Computed values

* wurtzite AlN, Tc on the Al site (Tc_Al), charge -1, spin 5/2, about C3v symmetry, nucleus: Al with 4 N at 1.84 to 1.90 Å, 3.15 Å from the atom with the most spin, mean of 3 alike: PBEsol on HSE06 geometries ²⁷Al nuclear quadrupole coupling constant (NQCC) -2.51 MHz, Voronoi spin population of the atom 0.019 electrons